Calculations on the (010) MoP2 surface (Cmc2_1) (5.6 Å slab) with DFT-PBE yield a work function of 5.01 eV. Calculations on the (11-20) surface of NiFe (P-6m2) (8.8 Å film) with vdW-DF-cx yield a work function of 4.03 eV. Calculations on the (110) surface of Ru2PtNi (P4mm) (9.5 Å film) with DFT-r2SCAN yield a work function of 5.04 eV. Calculations on the (010) Al6MoTi surface (C2/m) (3.8 Å slab) with DFT-PBE yield a work function of 4.23 eV. With DFT-PBEsol, we obtain for the (100) SnCu3 surface (Pmmn) (6.5 Å slab) a work function of 4.59 eV. Calculations on the (100) Co2CeSi2 surface (I4/mmm) (3.9 Å slab) with DFT-PBEsol yield a work function of 3.98 eV. With DFT-r2SCAN, we obtain for a neutral Se vacancy (site 3 of 3) in a sheet of Ge2SSe3 (36-atom cell) (remark: doubtful) a work function of 5.23 eV. Calculations on the (100) MoGeSi surface (I4mm) (6.6 Å slab) with DFT (LDA) yield a work function of 4.89 eV. Calculations on a sheet of TaWSe4 with DFT-r2SCAN yield a work function of 5.45 eV. Calculations on the (001) B20-type RhGe surface (4.8 Å slab) with DFT-r2SCAN yield a work function of 4.52 eV. With DFT-PBE, we obtain for a Te_Br center in a sheet of Ge2PBr (1 out of 8) (remark: doubtful) a work function of 5.10 eV. Calculations on the (0001) surface of MoPb2 (P6222) (10.1 Å film) with DFT-PBEsol yield a work function of 4.18 eV. Calculations on the (010) CuSr2O3 surface (Immm) (5.9 Å slab) with DFT-PBE yield a work function of 3.36 eV. Calculations on the (001) α-ZrSi surface (Pnma) (7.9 Å slab) with DFT-PBEsol yield a work function of 3.95 eV. With DFT-r2SCAN, we obtain for the (110) α-MoSi2 surface (9.0 Å slab) a work function of 4.13 eV. In experiments on MoSi2 (I4/mmm), the work function is 4.73 eV. With DFT-r2SCAN, we obtain for the (001) FeSi-type SnRh surface (7.6 Å slab) a work function of 4.45 eV. Calculations on the (101) Ni2B surface (I4/mcm) (6.4 Å slab) with DFT-PBEsol yield a work function of 4.98 eV. Calculations on the (0001) D019 CdMg3 surface (5.1 Å slab) with RPBE yield a work function of 3.18 eV. With DFT-PBE, we obtain for the (111) fluorite-type CoSi2 surface (15.3 Å slab) a work function of 4.99 eV. In the lab, CoSi2 (Fm-3m) shows a work function of 4.4 eV. Calculations on the (001) Ta2HfC3 surface (Immm) (4.8 Å slab) with DFT-PBEsol yield a work function of 4.37 eV. With DFT-r2SCAN, we obtain for the (11-20) ZrHfCN surface (R3m) (8.1 Å slab) a work function of 3.04 eV. With DFT-PBE, we obtain for Sb substituting for Se in a sheet of PtSe2 (7.14% Sb) (remark: doubtful) a work function of 5.40 eV. Calculations on the (100) NiCoBaAs2 surface (I-4m2) (4.0 Å slab) with DFT-PBEsol yield a work function of 4.22 eV. With DFT-PBEsol, we obtain for the (11-20) Li2Si surface (R-3m) (4.3 Å slab) a work function of 3.09 eV. With DFT-PBE, we obtain for the (001) rock-salt NbC surface (13.4 Å slab) a work function of 3.72 eV. Experiment gives NbC (Fm-3m) a work function of 3.8 eV. With DFT-PBEsol, we obtain for the (11-20) surface of TaNbC2 (R-3m) (6.3 Å film) a work function of 4.18 eV. With DFT (LDA), we obtain for the (11-20) CuTi surface (P-6m2) (6.6 Å slab) a work function of 3.44 eV. Calculations on the (110) AlZnMn2 surface (P4/mmm) (7.7 Å slab) with DFT-PBEsol yield a work function of 4.45 eV. Calculations on the (100) surface of ZrTiN (Pmn21) (7.9 Å film) with DFT (LDA) yield a work function of 3.29 eV. Calculations on a (110) film of HfRu (about 11 Å thick) with DFT-PBE yield a work function of 4.34 eV. Calculations on the (010) Ge7C surface (Cm) (5.7 Å slab) with PBE+D3 yield a work function of 4.84 eV. With DFT-PBEsol, we obtain for the (001) rutile-type PdF2 surface (P4_2/mnm) (5.2 Å slab) a work function of 5.59 eV.